Simulation summary

Within r2SCAN meta-GGA, D019 Ti₃Ga (P6₃/mmc, hexagonal) is found to have an E_f of -0.3 eV atom⁻¹.
Experiment gives ZrBr2 (phase not stated) a formation enthalpy of -404.6 kJ/mol. zirconium(II) bromide (P3̄m1, trigonal) was studied in DFT (PBE), where its E_f equals -1.2 eV atom⁻¹.